Computed values

1. GaAgV (space group P4/nmm, no. 129): r2SCAN+SOC N(E) within ~0.4 eV of E_F 0.453 states/eV per atom
2. (100) CuThAsO surface (space group P4/nmm, no. 129), 7.9 Å film: DFT-r2SCAN mean distance to the closest neighbouring atom 2.323 Å, z_max − z_min of the slab's atomic positions 6.215 Å, separation of the closest pair of atoms 2.225 Å
3. (100) Zn2CdMg2Te5 surface (space group I-4m2, no. 119), 8.9 Å film: HSE03 calculated lowest direct bandgap 2.481 eV
4. (100) CuAgF3 surface (space group Pnma, no. 62), 11.1 Å film: PBEsol+DMFT (remark: doubtful: the cells may differ in a second way, such as a distortion that only some of them made, so their differences needn't come from the stated change) calculated band gap 2.7 eV
5. AuNb (space group Cmme, no. 67): DFT-PBEsol (remark: without LO-TO splitting) top zone-centre optical mode 241 cm⁻¹
6. Bi5Sc10Sb3Te2 (space group Amm2, no. 38): PET-OMat-S (machine-learned potential) VRH shear modulus G 29.56 GPa, Hill-averaged Young's modulus 76.10 GPa, highest Γ-point phonon frequency of the simulation cell 198.3 cm⁻¹, enthalpy of mixing ΔH_mix from the I4/mmm end members Sc5Bi4Te and Sc5Sb4Te 2.065 meV per atom, ν_H 0.287, longitudinal sound speed in the polycrystalline material 3.869 km s⁻¹
7. Hf3Ge2 (space group P4/mbm, no. 127), Ni_Hf center (4-fold site), 1 in 18: DFT-r2SCAN lattice parameter along the a axis 7.048 Å, lattice parameter c 3.717 Å, average bond length at the dopant site (4 nearest neighbors) 2.718 Å, change in cell volume per atom -1.540 %
8. La2AsSe (space group Pmmn, no. 59): DFT-PBEsol N(E) within ~0.4 eV of E_F 0.394 states/eV per atom
9. (001) Cu2AgAu2Pd2 surface (space group C2/m, no. 12), 11.8 Å film: DFT-r2SCAN N(E) within ~0.2 eV of E_F 0.287 states/eV per atom
10. GaAlSeS (space group P-3m1): DFT-r2SCAN (remark: doubtful: the cells may differ in a second way, such as a distortion that only some of them made, so their differences needn't come from the stated change) calculated band gap 1.6 eV
11. SrPtGa6 (space group P4/mmm), neutral H interstitial, 32-atom cell: vdW-DF3-opt2 N(E) within ~0.4 eV of E_F 0.296 states/eV per atom
12. Ga2Mg3Si3N8 (space group P-4, no. 81), Ni_Ga center (site 1 of 2), 1 in 4: MACE-MPA-0+D3(BJ) (machine-learned potential) substitution energy E_sub 3.6 eV